Computed values

[DFT (r2SCAN)] cubic Ti2MnRu (Fm-3m, no. 225): states at the Fermi level = 0.63 per eV per atom
[r2SCAN + spin-orbit coupling] SbO2(OH) (Fdd2): valence spin splitting = 1 meV, conduction spin splitting = 0.00 meV